V2S (space group #129), 2D sheet, 2L by r2SCAN+D3(BJ) → cleavage energy 0.93 J/m²
GdCu2O4 (space group I41/a) by DFT-PBEsol → density of states within about 0.4 eV of the Fermi level 0.398 states/eV per atom, spin polarisation near the Fermi level 21.74 %, largest spin moment on one atom 6.899 μB
LuHCl (space group #166), 2D sheet, 1-layer by HSE06+D3(BJ) (remark: doubtful) → work function 2.83 eV
CdZn2S3 (space group #160), neutral interstitial sulfur (S_i), 24 atoms per supercell, pure elements as reference by DFT (r2SCAN) → formation energy 1.86 eV
Y2CoPdC (space group P4/mmm), Cd substituting for Pd, 1 in 6 by r2SCAN+rVV10 → substitution energy 0.83 eV
Cd2Zn2S3Se (space group #38), neutral vacant zinc site (VZn), 32 atoms per supercell, pure elements as reference by DFT-PBEsol → formation energy 3.70 eV
BaAg2GaGe (100) (space group #129), 9.1-Å-thick slab by DFT-PBEsol → calculated band gap 0.00 eV
NaNpCO5 (space group #31) by MS1 → largest spin moment on one atom 2.045 μB
KTcO3 (space group #11) by HISS → calculated band gap 3.45 eV
Hf2TaSe3Te3 (space group #156), neutral interstitial tellurium (Te_i), periodic cell with 36 atoms by HSEsol (remark: doubtful: a reported test of magnetic order or of stability may not show what is said of it) → density of states within about 0.4 eV of the Fermi level 0.181 states/eV per atom
TiRu4Ge3 (space group #139), scandium substitutional on titanium (ScTi), 1 of 4 replaced by DFT-PBEsol → substitution energy -0.01 eV
Hf2BN (space group Cmcm), neutral Hf vacancy (7-fold site), 32-atom cell by DFT (r2SCAN) → density of states within about 0.4 eV of the Fermi level 0.272 states/eV per atom
Cu4ZnAl (space group C2/m), (010) surface, 5.2 Å film by MACE-MPA-0 (machine-learned potential) → surface energy 1.43 J/m²
Ba2MnPt3Sn4 (space group P-4m2), neutral Sn vacancy (site 2 of 3), 30-atom cell, from the pure elements by PET-OMat-S (machine-learned potential) → formation energy 1.69 eV
Sc2ZrN3 (001) (space group #71), 9.5-Å-thick slab by hybrid DFT (HSE06) → calculated band gap 0.00 eV
In2Ga3P4As (space group Imm2), neutral P vacancy (site 2 of 4), 30-atom cell by DFT-PBEsol → calculated gap between filled and empty levels 0.000 eV
Hf6HgBiPb (space group #174) by DFT (r2SCAN) (remark: doubtful) → energy of mixing from Hf6HgBi2 and Hf6HgPb2 in the P-62m structure -1.374 meV/atom
rhombohedral Sb2Te3 (space group R-3m), Nb substituting for Sb, 1 in 14 by r2SCAN+rVV10 → lattice constant a 4.274 Å, lattice constant c 30.79 Å, mean distance from the doped site to its 6 nearest neighbours 2.877 Å, change in volume per atom -0.994 %
CdAlSbSe (11-20) (space group #160), 10.8-Å-thick slab by DFT (r2SCAN) → electron affinity 3.84 eV
Mg2STe (space group I-42d), (110) surface, 4.3 Å film by hybrid DFT (HSE06) → electron affinity 2.79 eV
Sr5Au2Ag (space group #69), indium substitutional on gold (InAu), 1 of 8 replaced by hybrid DFT (HSE06) → density of states within about 0.4 eV of the Fermi level 0.597 states/eV per atom
ordered Ag3In0.5Al0.5 (space group #148) by hybrid DFT (HSE06) → density of states within about 0.2 eV of the Fermi level 0.208 states/eV per atom
ordered Hg0.25Zn0.75Te (space group #31), silver substitutional on mercury (AgHg), 1 of 4 replaced by DFT-PBEsol (remark: doubtful) → substitution energy 0.56 eV
Cd4ZnSTe4 (space group #8) by DFT (r2SCAN) → lattice constant a 14.81 Å, lattice constant b 4.477 Å, lattice constant c 10.93 Å